Calculations on the (11-20) surface of Mg2CdHgTe4 [P3m1] (4.6 Å film) with DFT (PBEsol) yield a valence band maximum below the vacuum level of 5.58 eV.
With r²SCAN+rVV10, we obtain for a (1 1 1) slab of cubic potassium hexafluorogermanate (film thickness 14.2 Å) a valence band maximum below the vacuum level of 8.60 eV.
With sX-LDA, we obtain for the (001) surface of CsInBr2 [C2/c] (16.7 Å film) a valence band maximum below the vacuum level of 4.82 eV.
With BEEF-vdW, we obtain for a (1 0 0) slab of cerium disulfide [P4/nmm] (film thickness 8.0 Å) a valence band maximum below the vacuum level of 6.67 eV.
With HSE12, we obtain for a (0 1 0) slab of Al$_{2}$BAs$_{3}$ [Imm2] (film thickness 5.7 Å) a valence band maximum below the vacuum level of 5.06 eV.
Calculations on a (11$\bar{2}$0) slab of B$_{5}$PAs$_{3}$Sb [R3m] (film thickness 3.4 Å) with MS-PBEl yield a valence band maximum below the vacuum level of 5.52 eV.
Calculations on the (100) surface of K2CuVSe4 [Fddd] (5.5 Å film) with DFT-LDA yield a valence band maximum below the vacuum level of 4.07 eV.
Calculations on a (0 1 0) slab of Al$_{2}$Ga$_{3}$NP$_{4}$ [Cm] (film thickness 7.5 Å) with HISS yield a valence band maximum below the vacuum level of 6.37 eV.
With HSE06 hybrid DFT, we obtain for a (1 0 0) slab of TiSc$_{4}$O$_{4}$Se$_{4}$ [C2/m] (film thickness 19.7 Å) a valence band maximum below the vacuum level of 4.08 eV.
Calculations on a (10$\bar{1}$0) slab of Co$_{2}$CdF$_{6}$ [P$\bar{3}$1m] (film thickness 4.5 Å) with HSE06 hybrid DFT yield a valence band maximum below the vacuum level of 7.21 eV.
With r2SCAN meta-GGA, we obtain for a (001) film of TlCO2H (about 9 Å thick, with Se for the outermost O) a valence band maximum below the vacuum level of 5.83 eV.
Calculations on a (11$\bar{2}$0) slab of ScY$_{2}$N$_{3}$ [P$\bar{3}$m1] (film thickness 10.0 Å) with r²SCAN+SOC yield a valence band maximum below the vacuum level of 3.09 eV.